the aqueous cleavage of the Si-O bond of Si(CH3)(OH)2-OSiH3 (a cluster model of a low-k organosilicate) by H3PO4 with H3O⁺, 3 further explicit waters, etchant at 1 mol/L, its parts already together, associative path by ωB97M-V/C-PCM//B3LYP-D4 (remark: this method missed its lab check) => G(reactant complex) − G(separated reactants) at 25 °C 9.1 kJ mol⁻¹, G_rel of the Si–O bond-forming, H-transfer transition state TS1 (25 °C, zero at separated reactants) 82.8 kJ mol⁻¹, Gibbs free energy of the intermediate (adduct) relative to the separated reactants at 25 °C 78.9 kJ mol⁻¹, Gibbs free energy ΔG at 25 °C of the second transition state, in which the Si–O bond breaks and H is transferred, referenced to infinitely separated reactants 77.6 kJ mol⁻¹, Gibbs free energy of the product complex relative to the separated reactants at 25 °C 33.8 kJ mol⁻¹
gaseous RuO(OH)2⁺, doublet, cation of: dihydroxooxoruthenium by ωB97X-D3(BJ) => Hirshfeld atomic charge of Ru 1.03 e, q_Hirshfeld(terminal O on central Ru) -0.08 e, Hirshfeld (stockholder) charge on each hydroxo group 0.02 e, Hirshfeld spin population on the Ru atom 0.70, spin population (Hirshfeld) of the terminal oxygen attached to the central ruthenium 0.01, Hirshfeld spin density on each hydroxide ligand 0.15
Mo at the (20-21)[1-210] symmetric tilt grain boundary in hcp Ru, substituting for Ru 2.2 Å from the boundary plane, one solute atom per 0.72 nm² by r2SCAN meta-GGA (remark: this method missed its lab check) => impurity segregation energy with respect to the substitutional position in bulk Ru (negative = attractive) -0.06 eV
a Si vacancy near the interface of pseudomorphic Si0.5Ge0.5 on Si(001), 0.7 Å into the Si0.5Ge0.5 from interface 1, at a site bonded to 2 Ge + 2 Si by HSE06 hybrid DFT (remark: one site in one model; this method missed its lab check) => (-1/-2) charge transition level above the Si VBM 1.06 eV, separation of the Si conduction-band bottom from the -1/-2 charge-state transition level, E_CBM − ε 0.07 eV
HfPdSi (Pnma), r2SCAN structure, axes b < a < c by PBEsol + Boltzmann transport with a constant relaxation time (remark: the same calculation in r2SCAN missed its lab check on Hall coefficients for a constant mean free path; its Fermi surface is small, so slight doping could change this greatly; the mean Hall coefficient's sign depends on the scattering that is assumed) => ordinary RH (B ∥ a, B → 0, 295 K) -123 ×10⁻¹⁰ m³/C, normal Hall coefficient at 295 K (low field along b, negative for n-type conduction) 67.0 ×10⁻¹⁰ m³/C, low-field ordinary Hall coefficient RH at 295 K for B ∥ c 1.59 ×10⁻¹⁰ m³/C, ordinary ⟨RH⟩ (295 K, B → 0, orientation average) -18.2 ×10⁻¹⁰ m³/C
Ta4N5 (I4/m), cell and coordinates from the r²SCAN meta-GGA by LAK + Boltzmann transport with a constant mean free path (remark: the same calculation in r2SCAN missed its lab check; so anisotropic that a polycrystal's value can lie far from the mean) => ordinary RH (B ∥ a, B → 0, 295 K) -2.39 ×10⁻¹⁰ m³/C, low-field ordinary Hall coefficient RH at 295 K for B ∥ c -14.9 ×10⁻¹⁰ m³/C, ordinary ⟨RH⟩ (295 K, B → 0, orientation average) -6.55 ×10⁻¹⁰ m³/C
interstitial H in amorphous In-Ga-Zn oxide (In:Ga:Zn = 2:3:1), 174-atom sample no. 1 by HSE06 + transition-state theory with r2SCAN prefactors (remark: a learned potential made the glass; the activation energy is too high, to judge by measurements) => log10 of the defect diffusion coefficient in cm²/s for charge state +1 at 100 °C -18.0, log10 of the defect diffusion coefficient in cm²/s for charge state +1 at 200 °C -14.4, log10 of the defect diffusion coefficient in cm²/s for charge state +1 at 300 °C -12.0, log10 of the defect diffusion coefficient in cm²/s for charge state +1 at 400 °C -10.4
clean NiAl(110) surface, Co atom (bonded to 3 C and N, and to Al of the surface) of intact adsorbed Co(CO)3(NO), coverage = 1.08/nm2 by RPBE ΔSCF on r2SCAN+rVV10 geometries (remark: its lab check passed, but had no case like this; its calibration, in a metal, may not carry over; less sure for a transition metal in a compound) => EB(Co 2p3/2) (EF = 0, calibrated to one experimental line) 779.69 eV
α-Al2O3 (R-3c), interstitial O next to interstitial O, charge +2, spin 1, about C1 symmetry, nucleus: O with 4 Al at 1.84 to 2.03 Å, 5.64 Å from the atom with the most spin by r2SCAN on HSE06 geometries => ¹⁷O quadrupolar coupling constant CQ 1.93 MHz, site spin magnetisation (Voronoi-cell integration) 0.083 electrons
gaseous ZnMe(OtBu), name: (tert-butoxo)(methyl)zinc by ωB97X-D3(BJ) => ZPE correction 4.399 eV
aluminum-doped Hf0.5Zr0.5O2 in the polar Pca2_1 phase, Al on 6.25% of cation sites with compensating V_O on 1.56% of O sites, (001)-oriented film, ε = +1% (biaxial), one Hf15Zr15Al2O63 special quasirandom structure, monodomain, x1 along the long cell axis, x3 along P referenced to fluorite by DFT-LDA (remark: not checked against measurements) => effective thin-film piezoelectric coefficient d33,f (substrate-clamped, along the surface normal) -5.38 pm/V
single S_Si defect 1.5 Å beneath the Si-terminated CoSi2(111) surface by rev-vdW-DF2 => height of S relative to the top atomic plane of the clean surface -1.43 Å, S off-centering distance 0.03 Å, S–Co NN distance 2.22 Å, partial charge on S from Bader analysis -0.58 e, max. host atom displacement 0.13 Å